{"compound": "Sr3VO4(AsO4)", "space_group": "R3", "method": "r²SCAN", "formation enthalpy [eV/atom]": -2.82}
{"compound": "Hf₅N₆H₂", "space_group": "P-3m1, #164", "method": "r²SCAN", "formation enthalpy [eV/atom]": -1.57}
{"compound": "Zn₃GaO₄", "space_group": "I-42m, #121", "method": "r²SCAN", "formation enthalpy [eV/atom]": -1.56}
{"compound": "CdSnF₆", "space_group": "R-3, #148", "method": "r2SCAN+rVV10", "formation enthalpy [eV/atom]": -2.68}